Relaxed structures from a DFT study of these cases:
- O on N's site with added H near the interface of Al2O3 on GaN(0001)
- O on N's site near the interface of Al2O3 on GaN(0001)

They can include metastable forms and reference structures, such as a clean host or a free molecule. Learned potentials proposed many of the starting structures, and made any amorphous part.

A periodic cell (Al52Ga75H5N74O80), relaxed in r2SCAN:
286
Lattice="11.4785 0 0 -0.4415 11.47 0 -0.3313 -0.3754 23.6772" pbc="T T T"
N 2.531 3.995 0.048
N 7.859 5.497 0.033
N 8.737 2.453 0.104
N 10.927 4.771 0.075
N 4.761 6.259 0.134
N 3.924 9.395 0.149
N 0.803 10.071 0.052
N 6.548 0.178 0.229
N 0.341 1.678 0.197
N 1.696 7.054 0.215
N 6.974 8.551 0.155
N 10.066 7.828 0.31
N 9.162 10.884 0.293
Ga 5.164 1.487 0.67
Ga 2.162 2.201 0.709
Ga 7.354 3.737 0.669
Ga 4.31 4.471 0.733
Ga 1.204 5.222 0.724
Ga 3.507 7.594 0.741
Ga 2.556 10.631 0.738
Ga 10.473 3.001 0.757
Ga 9.576 5.995 0.795
Ga 6.551 6.746 0.776
Ga 5.681 9.833 0.818
Ga 10.977 11.325 0.807
Ga 8.306 0.73 0.853
Ga 0.373 8.332 0.862
Ga 8.696 9.075 0.896
N 1.153 5.2 2.63
N 3.502 7.64 2.643
N 5.188 1.444 2.663
N 2.117 2.218 2.681
N 10.491 2.95 2.714
N 7.395 3.727 2.672
N 4.31 4.489 2.691
N 9.599 6.01 2.75
N 6.517 6.783 2.738
N 2.545 10.637 2.706
N 8.296 0.687 2.781
N 0.426 8.261 2.823
N 8.747 9.076 2.82
N 5.673 9.869 2.758
N 10.97 11.351 2.751
Ga 3.429 0.951 3.339
Ga 5.633 3.223 3.321
Ga 1.811 6.914 3.314
Ga 3.884 9.379 3.337
Ga 6.514 0.193 3.364
Ga 0.363 1.693 3.352
Ga 8.722 2.481 3.366
Ga 2.535 4.033 3.364
Ga 10.923 4.735 3.353
Ga 7.827 5.502 3.357
Ga 4.71 6.286 3.361
Ga 10.091 7.783 3.395
Ga 6.962 8.559 3.399
Ga 0.817 10.08 3.407
Ga 9.188 10.877 3.4
H 2.794 5.963 4.209
N 6.511 0.182 5.318
N 3.422 0.927 5.306
N 0.342 1.695 5.317
N 8.738 2.475 5.328
N 5.637 3.229 5.29
N 2.525 3.956 5.349
N 10.957 4.767 5.326
N 7.856 5.516 5.316
N 4.788 6.304 5.34
N 6.962 8.592 5.347
N 3.845 9.339 5.307
N 10.055 7.81 5.353
N 0.778 10.111 5.358
N 9.181 10.884 5.351
O 1.573 7.122 5.589
Ga 5.181 1.452 5.947
Ga 4.309 4.504 5.923
Ga 11.381 -0.068 5.996
Ga 8.283 0.684 5.962
Ga 2.099 2.181 5.987
Ga 10.508 2.969 5.974
Ga 7.4 3.74 5.951
Ga 1.22 5.221 6.017
Ga 9.611 6.023 5.971
Ga 6.55 6.798 5.964
Ga 3.465 7.567 5.973
Ga 8.727 9.099 5.977
Ga 5.625 9.868 5.953
Ga 2.543 10.627 5.979
Ga 0.255 8.404 6.07
N 8.287 0.671 7.916
N 5.168 1.453 7.896
N 2.089 2.196 7.949
N 10.515 2.958 7.939
N 7.409 3.742 7.903
N 4.308 4.514 7.873
N 9.605 6.024 7.924
N 6.543 6.818 7.909
N 3.418 7.574 7.909
N 8.756 9.095 7.929
N 5.621 9.882 7.903
N 2.526 10.628 7.93
N -0.082 -0.089 7.954
N 1.212 5.263 7.971
N 0.322 8.334 7.995
Ga 8.732 2.454 8.541
Ga 5.63 3.236 8.506
Ga 2.571 3.975 8.55
Ga 4.769 6.298 8.495
Ga 6.97 8.622 8.523
Ga 3.857 9.368 8.55
Ga 6.505 0.205 8.554
Ga 3.42 0.932 8.591
Ga 0.341 1.674 8.637
Ga 10.896 4.75 8.591
Ga 7.84 5.527 8.566
Ga 1.665 7.065 8.583
Ga 10.041 7.79 8.614
Ga 0.784 10.104 8.642
Ga 9.187 10.883 8.584
N 5.627 3.257 10.433
N 4.776 6.324 10.416
N 6.481 0.253 10.502
N 3.395 0.928 10.545
N 8.736 2.455 10.48
N 2.597 3.978 10.509
N 7.811 5.535 10.527
N 6.983 8.672 10.454
N 3.848 9.378 10.487
N 9.213 10.89 10.531
N 0.339 1.64 10.633
N 10.871 4.747 10.562
N 1.691 7.035 10.565
N 10.058 7.755 10.56
N 0.797 10.028 10.597
Ga 1.221 5.22 11.008
Ga 10.469 2.931 11.148
Ga 7.387 3.721 11.053
Ga 4.374 4.56 11.073
Ga 6.507 6.873 11.075
Ga 3.485 7.59 11.093
Ga 8.764 9.117 11.106
Ga 5.628 9.928 11.066
Ga 8.273 0.673 11.178
Ga 5.143 1.525 11.172
Ga 2.119 2.216 11.209
Ga 2.536 10.617 11.22
Ga 9.528 6.02 11.288
Ga 0.333 8.242 11.262
Ga -0.519 11.278 11.312
H 8.301 0.616 12.712
O 1.1 5.035 12.838
O 6.583 7.389 12.839
O 4.788 1.942 12.947
O 7.313 3.373 12.877
O 4.77 4.784 12.916
O 3.88 7.513 12.893
O 9.069 8.971 12.933
O 5.335 10.002 12.881
O 1.832 2.459 13.046
O 10.39 3.008 13.084
O 9.03 6.134 13.142
O -0.255 10.716 13.104
O 2.555 10.841 13.101
O 0.223 7.86 13.169
Al 5.6 3.314 13.747
Al 8.14 7.676 13.671
Al 0.505 3.597 13.793
Al 5.296 8.387 13.811
Al 8.722 2.907 13.888
Al 4.027 6.07 13.92
Al 0.836 6.385 13.941
Al 4.167 10.899 13.942
Al 10.567 9.208 14.08
Al 1.13 11.148 14.313
Al 2.839 2.409 14.529
O 8.646 1.333 14.748
O -0.292 5.236 14.826
O 2.426 6.202 14.761
Al 9.338 5.739 14.921
O 6.963 8.625 14.859
O 5.528 0.477 15.014
O 4.115 3.606 14.996
O 4.251 9.424 14.975
O 5.081 6.861 15.066
O 9.647 7.629 15.107
O 0.412 0.793 15.176
O 3.037 0.755 15.224
O 6.646 2.982 15.229
O 8.972 4.02 15.188
O 0.711 9.633 15.236
O 9.44 10.251 15.226
Al 10.139 0.509 15.369
O 1.355 3.155 15.36
Al 7.019 1.178 15.593
O 7.527 5.946 15.655
Al 7.958 9.644 15.949
Al 6.499 7.321 16.132
Al 7.456 4.226 16.292
Al 4.493 0.848 16.502
Al 2.422 6.501 16.508
Al 0.619 1.983 16.635
Al -0.155 5.072 16.629
O 7.248 11.098 16.559
Al 4.342 3.97 16.727
Al 4.072 9.164 16.665
O 10.315 1.457 16.836
O 2.589 8.224 16.848
O 0.743 6.512 16.89
Al 0.976 9.104 16.892
O 9.731 5.827 16.959
Al 9.621 7.614 17.027
O 7.969 8.274 17.087
O 6.143 1.447 17.21
O 3.808 2.376 17.282
O 5.918 4.533 17.37
O 3.226 5.223 17.414
O 5.327 8.06 17.354
O 10.766 8.91 17.437
O -0.004 3.566 17.509
O 3.977 10.759 17.459
O 8.497 3.823 17.776
Al 9.545 2.458 18.033
Al 7.139 0.37 18.081
O 1.492 1.396 18.113
O 1.554 9.859 18.474
Al 9.059 5.365 18.696
O 8.487 1.186 18.765
Al 3.313 2.329 18.978
O 9.699 7.223 18.997
Al 5.076 7.684 19.071
Al 10.272 9.31 19.12
Al 1.531 -0.014 19.205
Al 5.894 4.644 19.203
O 2.138 3.679 19.344
O 5.905 10.794 19.251
O -0.63 11.025 19.314
Al 0.312 3.464 19.376
Al 2.924 5.327 19.368
O 4.646 6.018 19.424
O 3.747 8.818 19.43
O 8.681 10.124 19.355
Al 4.088 10.662 19.357
O 10.557 2.199 19.499
O 10.7 4.957 19.461
O 1.669 6.647 19.452
O 3.384 0.606 19.585
Al 1.939 8.451 19.648
Al 9.86 0.502 19.683
O 4.816 3.27 19.663
O 7.535 5.227 19.698
Al -0.199 6.67 19.817
O 6.508 8.096 19.937
Al 7.114 9.692 19.871
O 0.112 8.505 20.081
O 1.58 -0.28 21.144
O 6.724 2.057 21.334
O 0.535 3.615 21.295
O 3.045 5.136 21.287
O 3.982 10.64 21.308
O 9.324 0.626 21.416
O 3.408 2.282 21.529
O 5.813 4.763 21.509
O 2.044 8.655 21.466
Al 5.244 2.93 21.551
O 8.942 3.846 21.554
Al 7.604 5.135 21.647
O 10.785 6.319 21.555
O 7.244 9.761 21.641
Al 3.162 0.461 21.681
O 8.034 6.923 21.733
O 4.839 7.646 21.731
Al 2.237 3.638 21.843
O 10.031 9.262 21.751
Al 0.48 9.59 21.775
Al 8.337 2.124 21.893
Al 10.591 4.509 21.874
Al 6.641 8.069 21.894
Al 4.487 5.893 21.954
Al 3.677 9.017 21.98
Al 9.642 7.526 22.16
Al 8.768 10.476 22.152
H 6.253 -0.22 22.885
H -0.005 1.277 22.853
H 1.333 6.73 22.874
N 5.262 2.864 23.637
N 3.094 0.518 23.65

A periodic cell (Al52Ga75H5N74O80, charge +2), relaxed in r2SCAN:
286
Lattice="11.4785 0 0 -0.4415 11.47 0 -0.3313 -0.3754 23.6772" pbc="T T T"
N 7.859 5.496 0.038
N 0.792 10.096 0.031
N 8.735 2.459 0.102
N 2.528 4 0.06
N 10.943 4.786 0.098
N 6.962 8.555 0.148
N 6.538 0.176 0.222
N 0.334 1.691 0.179
N 4.754 6.261 0.156
N 3.907 9.372 0.172
N 1.682 7.065 0.262
N 10.036 7.835 0.29
N 9.152 10.892 0.279
Ga 5.159 1.486 0.653
Ga 2.158 2.191 0.671
Ga 10.468 3.01 0.741
Ga 7.351 3.737 0.655
Ga 4.312 4.465 0.725
Ga 1.214 5.22 0.741
Ga 2.546 10.631 0.718
Ga 8.297 0.736 0.832
Ga 9.572 6.001 0.778
Ga 6.561 6.75 0.75
Ga 3.506 7.582 0.764
Ga 0.324 8.375 0.788
Ga 5.672 9.835 0.802
Ga 10.96 11.345 0.777
Ga 8.677 9.091 0.87
N 5.184 1.443 2.656
N 2.109 2.197 2.659
N 10.5 2.974 2.707
N 7.394 3.73 2.669
N 4.303 4.492 2.707
N 1.223 5.252 2.717
N 9.614 6.016 2.745
N 6.536 6.789 2.723
N 3.452 7.568 2.731
N 2.538 10.622 2.7
N 10.951 11.377 2.732
N 8.287 0.693 2.767
N 0.342 8.343 2.764
N 8.722 9.094 2.804
N 5.648 9.859 2.75
Ga 1.667 7.054 3.124
Ga 6.508 0.191 3.348
Ga 3.436 0.937 3.322
Ga 0.349 1.702 3.335
Ga 8.722 2.484 3.349
Ga 5.642 3.213 3.315
Ga 2.551 3.956 3.321
Ga 7.841 5.493 3.342
Ga 4.782 6.267 3.321
Ga 3.874 9.371 3.339
Ga 10.932 4.745 3.357
Ga 10.041 7.8 3.359
Ga 6.952 8.572 3.383
Ga 0.797 10.13 3.373
Ga 9.175 10.89 3.381
H 2.577 6.111 4.955
O 1.917 6.795 5.208
N 6.52 0.189 5.303
N 3.427 0.93 5.291
N 0.35 1.706 5.305
N 8.731 2.464 5.313
N 5.642 3.223 5.285
N 2.54 3.989 5.308
N 10.918 4.742 5.326
N 7.854 5.51 5.302
N 4.757 6.283 5.298
N 10.055 7.795 5.326
N 6.951 8.581 5.334
N 3.868 9.38 5.304
N 0.792 10.113 5.332
N 9.186 10.878 5.338
Ga 5.19 1.448 5.947
Ga 4.335 4.478 5.945
Ga 6.556 6.782 5.948
Ga 11.371 -0.041 5.995
Ga 8.284 0.682 5.96
Ga 2.115 2.173 5.974
Ga 10.476 2.936 5.98
Ga 7.404 3.73 5.951
Ga 9.595 6.011 5.982
Ga 3.646 7.658 6.033
Ga 8.7 9.107 5.973
Ga 5.654 9.898 5.957
Ga 2.553 10.643 5.988
Ga 1.131 5.024 6.097
Ga 0.11 8.544 6.099
N -0.072 -0.1 7.942
N 8.294 0.663 7.908
N 5.175 1.447 7.889
N 2.095 2.2 7.928
N 10.518 2.948 7.935
N 7.415 3.734 7.897
N 4.312 4.508 7.874
N 9.604 6.015 7.92
N 6.538 6.81 7.887
N 3.426 7.576 7.907
N 0.344 8.31 7.946
N 8.767 9.083 7.915
N 5.63 9.878 7.898
N 2.533 10.627 7.924
N 1.207 5.25 7.979
Ga 5.641 3.224 8.515
Ga 4.781 6.284 8.515
Ga 6.974 8.614 8.527
Ga 6.513 0.203 8.564
Ga 3.428 0.935 8.596
Ga 0.347 1.668 8.645
Ga 8.733 2.443 8.553
Ga 2.588 3.959 8.576
Ga 10.874 4.735 8.623
Ga 7.833 5.518 8.573
Ga 1.679 7.049 8.585
Ga 10.037 7.771 8.622
Ga 3.869 9.383 8.571
Ga 0.8 10.106 8.65
Ga 9.192 10.877 8.59
N 5.632 3.252 10.43
N 4.781 6.319 10.418
N 6.989 8.664 10.448
N 6.487 0.248 10.501
N 3.398 0.923 10.539
N 8.742 2.448 10.481
N 2.602 3.974 10.514
N 7.814 5.532 10.523
N 1.696 7.028 10.544
N 10.068 7.75 10.55
N 3.854 9.375 10.489
N 9.219 10.883 10.525
N 0.346 1.633 10.627
N 10.873 4.74 10.569
N 0.801 10.016 10.586
Ga 1.225 5.214 11.021
Ga 7.394 3.715 11.061
Ga 4.383 4.552 11.088
Ga 6.512 6.868 11.09
Ga 3.49 7.587 11.101
Ga 8.769 9.112 11.112
Ga 5.637 9.924 11.078
Ga 8.279 0.666 11.188
Ga 5.149 1.519 11.178
Ga 2.124 2.207 11.221
Ga 10.473 2.919 11.165
Ga 2.54 10.613 11.227
Ga 9.53 6.017 11.302
Ga 0.338 8.235 11.273
Ga -0.514 11.27 11.319
H 8.313 0.595 12.718
O 1.108 5.038 12.841
O 6.589 7.397 12.84
O 4.783 1.944 12.94
O 7.319 3.362 12.874
O 4.789 4.786 12.914
O 3.884 7.51 12.891
O 9.08 8.964 12.928
O 5.331 10.007 12.882
O 1.832 2.458 13.045
O 10.395 3.008 13.086
O 9.034 6.132 13.139
O -0.246 10.713 13.101
O 2.554 10.834 13.092
O 0.231 7.852 13.158
Al 8.145 7.678 13.683
Al 5.606 3.308 13.752
Al 0.508 3.602 13.804
Al 5.298 8.396 13.82
Al 8.724 2.906 13.9
Al 4.04 6.068 13.924
Al 0.848 6.386 13.953
Al 4.161 10.911 13.95
Al 10.571 9.207 14.09
Al 1.135 11.137 14.324
Al 2.845 2.401 14.526
O 8.658 1.33 14.749
O -0.281 5.232 14.828
O 2.441 6.196 14.76
Al 9.347 5.738 14.923
O 6.967 8.632 14.859
O 5.543 0.483 15.01
O 4.121 3.604 14.986
O 4.251 9.432 14.975
O 5.088 6.868 15.065
O 9.649 7.629 15.101
O 3.057 0.737 15.205
O 0.427 0.78 15.199
O 6.66 2.984 15.223
O 8.979 4.024 15.19
O 0.709 9.61 15.228
O 9.443 10.254 15.225
Al 10.15 0.512 15.382
O 1.367 3.147 15.357
Al 7.031 1.179 15.595
O 7.537 5.955 15.652
Al 7.959 9.653 15.951
Al 6.505 7.328 16.135
Al 7.459 4.233 16.287
Al 4.508 0.85 16.499
Al 2.438 6.51 16.503
Al 0.628 2 16.645
Al -0.138 5.098 16.635
O 7.255 11.106 16.567
Al 4.335 3.971 16.718
Al 4.08 9.174 16.665
O 10.324 1.489 16.836
O 0.746 6.563 16.853
O 2.608 8.226 16.853
Al 0.973 9.065 16.885
O 9.742 5.832 16.967
Al 9.616 7.617 17.025
O 7.968 8.281 17.089
O 6.147 1.457 17.209
O 3.805 2.375 17.265
O 5.912 4.54 17.354
O 3.213 5.217 17.417
O 5.332 8.066 17.355
O 10.759 8.91 17.435
O 0.038 3.599 17.519
O 3.982 10.767 17.465
O 8.494 3.834 17.776
Al 9.526 2.461 18.037
Al 7.133 0.376 18.084
O 1.515 1.417 18.133
O 1.55 9.852 18.468
Al 9.055 5.369 18.701
O 8.482 1.188 18.77
Al 3.277 2.317 18.949
O 9.692 7.222 19.011
Al 5.069 7.683 19.065
Al 10.27 9.321 19.109
Al 1.531 -0.021 19.197
Al 5.883 4.64 19.179
O 5.903 10.798 19.256
O -0.631 11.035 19.299
Al 0.307 3.471 19.381
O 2.136 3.681 19.38
Al 2.918 5.329 19.369
O 4.641 6.016 19.428
O 1.656 6.647 19.446
O 3.745 8.818 19.444
O 8.683 10.129 19.374
Al 4.091 10.66 19.359
O 10.551 2.209 19.495
O 10.688 4.957 19.491
O 3.39 0.606 19.602
Al 1.937 8.451 19.644
Al 9.861 0.509 19.681
O 4.802 3.272 19.657
O 7.52 5.216 19.701
Al -0.205 6.676 19.825
O 6.496 8.096 19.941
Al 7.109 9.691 19.864
O 0.105 8.517 20.083
O 1.576 -0.279 21.135
O 6.719 2.067 21.344
O 0.526 3.607 21.315
O 3.029 5.152 21.305
O 3.98 10.631 21.327
O 9.327 0.636 21.417
Al 5.233 2.934 21.524
O 5.8 4.762 21.535
O 2.031 8.645 21.473
O 3.411 2.286 21.555
O 8.943 3.856 21.573
Al 7.592 5.13 21.628
O 10.791 6.332 21.572
O 7.234 9.761 21.639
Al 3.164 0.461 21.656
O 8.015 6.917 21.73
O 4.83 7.642 21.749
Al 0.468 9.593 21.744
Al 2.233 3.64 21.828
O 10.023 9.265 21.753
Al 8.338 2.131 21.883
Al 10.594 4.521 21.87
Al 6.628 8.07 21.876
Al 4.478 5.895 21.958
Al 3.664 9.007 21.982
Al 9.62 7.53 22.132
Al 8.759 10.481 22.13
H -0.022 1.294 22.834
H 6.241 -0.226 22.877
H 1.343 6.722 22.916
N 3.092 0.512 23.645
N 5.26 2.864 23.65

A periodic cell (Al52Ga75H5N74O80, charge +2), relaxed in r2SCAN:
286
Lattice="11.4785 0 0 -0.4415 11.47 0 -0.3313 -0.3754 23.6772" pbc="T T T"
N 7.85 5.5 0.038
N 0.793 10.098 0.031
N 8.734 2.466 0.103
N 2.52 4.012 0.072
N 10.947 4.791 0.108
N 6.95 8.558 0.146
N 6.534 0.179 0.223
N 0.333 1.695 0.181
N 4.743 6.269 0.168
N 3.898 9.37 0.182
N 1.683 7.065 0.256
N 10.036 7.842 0.307
N 9.149 10.904 0.272
Ga 5.154 1.49 0.654
Ga 2.157 2.2 0.68
Ga 10.469 3.013 0.743
Ga 7.345 3.74 0.656
Ga 4.307 4.469 0.733
Ga 2.544 10.638 0.722
Ga 8.292 0.744 0.83
Ga 1.216 5.239 0.772
Ga 9.564 5.995 0.768
Ga 6.55 6.752 0.753
Ga 3.488 7.581 0.794
Ga 0.346 8.373 0.791
Ga 8.661 9.11 0.842
Ga 5.661 9.838 0.805
Ga 10.962 11.348 0.772
N 5.183 1.445 2.656
N 2.108 2.21 2.664
N 10.498 2.977 2.71
N 7.392 3.733 2.67
N 4.3 4.493 2.708
N 9.603 6.021 2.74
N 6.524 6.789 2.727
N 2.538 10.63 2.7
N 10.952 11.381 2.728
N 8.284 0.7 2.767
N 1.218 5.272 2.751
N 3.435 7.57 2.761
N 0.354 8.341 2.762
N 8.695 9.121 2.785
N 5.641 9.861 2.753
Ga 10.018 7.84 3.207
Ga 6.505 0.193 3.35
Ga 3.433 0.947 3.324
Ga 0.354 1.705 3.339
Ga 5.636 3.215 3.316
Ga 2.55 3.975 3.342
Ga 7.829 5.496 3.341
Ga 4.762 6.265 3.337
Ga 1.677 7.051 3.282
Ga 3.866 9.375 3.349
Ga 8.721 2.49 3.352
Ga 10.926 4.743 3.361
Ga 6.936 8.569 3.375
Ga 0.799 10.134 3.377
Ga 9.178 10.907 3.368
H 10.847 6.964 4.899
N 6.524 0.174 5.306
N 3.429 0.944 5.291
N 0.352 1.694 5.305
N 8.745 2.465 5.317
N 5.635 3.218 5.283
N 2.535 3.997 5.31
N 10.934 4.765 5.337
N 7.824 5.497 5.304
N 4.745 6.284 5.298
O 1.66 7.054 5.339
N 10.213 7.681 5.28
N 6.976 8.566 5.327
N 3.861 9.352 5.31
N 0.808 10.12 5.331
N 9.206 10.861 5.326
Ga 5.191 1.444 5.946
Ga 4.317 4.487 5.931
Ga -0.077 -0.068 5.997
Ga 8.289 0.682 5.958
Ga 2.11 2.194 5.976
Ga 10.508 2.941 5.981
Ga 7.388 3.708 5.954
Ga 1.207 5.175 6.028
Ga 6.522 6.777 5.956
Ga 3.513 7.586 5.971
Ga 8.664 9.158 5.992
Ga 5.636 9.876 5.955
Ga 2.568 10.653 5.981
Ga 9.526 5.906 6.054
Ga 0.381 8.438 6.074
N -0.063 -0.104 7.942
N 8.305 0.652 7.903
N 5.182 1.44 7.887
N 2.1 2.196 7.929
N 10.525 2.945 7.934
N 7.418 3.727 7.898
N 4.316 4.503 7.866
N 6.542 6.801 7.889
N 3.421 7.565 7.884
N 8.786 9.064 7.894
N 5.642 9.867 7.893
N 2.54 10.624 7.919
N 1.218 5.262 7.954
N 9.599 6.003 7.95
N 0.363 8.308 7.958
Ga 5.638 3.22 8.512
Ga 4.771 6.285 8.501
Ga 6.978 8.6 8.525
Ga 6.519 0.195 8.559
Ga 3.432 0.93 8.592
Ga 0.356 1.664 8.643
Ga 8.742 2.438 8.55
Ga 2.583 3.966 8.559
Ga 10.906 4.727 8.614
Ga 7.822 5.507 8.593
Ga 1.691 7.044 8.606
Ga 10.071 7.769 8.611
Ga 3.871 9.364 8.55
Ga 0.807 10.098 8.648
Ga 9.208 10.875 8.587
N 5.636 3.248 10.427
N 4.785 6.317 10.41
N 6.999 8.659 10.442
N 6.495 0.243 10.496
N 3.404 0.919 10.536
N 8.748 2.442 10.478
N 2.605 3.971 10.504
N 7.815 5.524 10.534
N 10.077 7.746 10.541
N 3.86 9.369 10.475
N 9.226 10.874 10.518
N 0.351 1.628 10.625
N 10.883 4.736 10.564
N 1.704 7.024 10.562
N 0.809 10.014 10.587
Ga 1.232 5.209 11.025
Ga 7.396 3.705 11.061
Ga 4.385 4.55 11.079
Ga 6.513 6.863 11.09
Ga 3.498 7.586 11.1
Ga 8.779 9.104 11.108
Ga 5.641 9.919 11.07
Ga 8.286 0.658 11.184
Ga 5.153 1.514 11.174
Ga 2.13 2.205 11.215
Ga 10.479 2.917 11.162
Ga 2.548 10.608 11.222
Ga 9.538 6.013 11.297
Ga 0.345 8.233 11.275
Ga -0.506 11.267 11.317
H 8.328 0.584 12.713
O 1.109 5.035 12.844
O 6.595 7.399 12.838
O 4.789 1.939 12.938
O 7.323 3.354 12.873
O 4.793 4.784 12.908
O 3.894 7.511 12.89
O 9.085 8.963 12.925
O 5.335 10.008 12.874
O 1.836 2.456 13.04
O 10.398 3.007 13.084
O 9.04 6.132 13.136
O -0.244 10.714 13.101
O 2.559 10.831 13.089
O 0.232 7.851 13.16
Al 5.608 3.306 13.749
Al 8.15 7.678 13.681
Al 0.512 3.598 13.802
Al 5.303 8.398 13.818
Al 8.729 2.906 13.899
Al 4.047 6.068 13.92
Al 4.166 10.914 13.945
Al 0.851 6.385 13.953
Al 10.576 9.207 14.09
Al 1.139 11.135 14.323
Al 2.849 2.398 14.521
O 8.661 1.33 14.748
O -0.278 5.233 14.831
O 2.447 6.197 14.755
Al 9.351 5.738 14.921
O 6.971 8.634 14.856
O 5.547 0.484 15.009
O 4.124 3.603 14.983
O 4.259 9.436 14.972
O 5.092 6.867 15.065
O 9.649 7.63 15.1
O 3.062 0.736 15.202
O 0.433 0.778 15.201
O 6.662 2.985 15.222
O 8.98 4.025 15.189
O 0.71 9.607 15.228
O 9.446 10.256 15.224
Al 10.155 0.514 15.382
O 1.372 3.145 15.354
Al 7.034 1.182 15.594
O 7.541 5.958 15.653
Al 7.961 9.655 15.948
Al 6.507 7.33 16.134
Al 7.459 4.235 16.285
Al 4.51 0.852 16.497
Al 2.445 6.515 16.497
Al 0.633 2.005 16.644
Al -0.132 5.108 16.637
O 7.257 11.108 16.568
Al 4.333 3.973 16.715
Al 4.085 9.18 16.663
O 10.328 1.498 16.833
O 0.75 6.579 16.841
O 2.615 8.23 16.85
Al 0.973 9.055 16.883
O 9.747 5.837 16.97
Al 9.614 7.62 17.023
O 7.969 8.285 17.089
O 6.149 1.46 17.207
O 3.806 2.376 17.265
O 5.911 4.542 17.352
O 3.21 5.218 17.413
O 5.335 8.071 17.354
O 10.757 8.912 17.434
O 0.047 3.608 17.518
O 3.983 10.771 17.465
O 8.494 3.84 17.777
Al 9.525 2.466 18.034
Al 7.132 0.378 18.083
O 1.518 1.42 18.133
O 1.548 9.851 18.466
Al 9.055 5.374 18.703
O 8.484 1.191 18.766
Al 3.272 2.32 18.946
O 9.689 7.226 19.014
Al 5.066 7.685 19.062
Al 10.269 9.324 19.108
Al 1.532 -0.02 19.195
Al 5.88 4.644 19.176
O 5.903 10.802 19.258
O -0.632 11.04 19.295
Al 0.307 3.479 19.381
O 2.135 3.686 19.378
Al 2.916 5.333 19.369
O 4.637 6.019 19.422
O 1.652 6.651 19.445
O 3.744 8.821 19.443
O 8.684 10.132 19.382
Al 4.091 10.663 19.361
O 10.551 2.216 19.491
O 10.688 4.963 19.494
O 3.39 0.609 19.606
Al 1.936 8.454 19.645
Al 9.862 0.516 19.679
O 4.8 3.277 19.659
O 7.517 5.219 19.703
Al -0.208 6.682 19.83
O 6.493 8.098 19.942
Al 7.108 9.692 19.864
O 0.102 8.522 20.086
O 1.574 -0.277 21.135
O 6.719 2.082 21.346
O 0.525 3.612 21.317
O 3.025 5.158 21.308
O 3.977 10.632 21.333
O 9.326 0.646 21.414
Al 5.228 2.943 21.524
O 5.793 4.772 21.541
O 2.029 8.646 21.474
O 3.406 2.293 21.561
O 8.945 3.865 21.58
Al 7.586 5.135 21.627
O 10.789 6.338 21.579
O 7.231 9.764 21.64
Al 3.161 0.466 21.657
O 8.015 6.922 21.736
Al 0.468 9.596 21.745
Al 2.229 3.648 21.84
O 4.824 7.645 21.751
O 10.021 9.268 21.76
Al 8.338 2.14 21.884
Al 10.597 4.527 21.878
Al 6.622 8.072 21.872
Al 4.469 5.9 21.971
Al 3.658 9.008 21.991
Al 9.62 7.535 22.143
Al 8.757 10.489 22.122
H -0.018 1.302 22.836
H 6.237 -0.226 22.878
H 1.354 6.712 22.911
N 3.087 0.518 23.647
N 5.255 2.869 23.652
